Computed values

Task: estimate the mTASK result for rhombohedral Al1 Lu2 O6 Y1 [#148] (in the La2YAlO6 lattice).
Answer: calculated band gap Eg 6.60 eV

Task: estimate the PBEsol result for rhombohedral K1 Rh1 S2 [#166].
Answer: ΔHf -0.54 eV atom⁻¹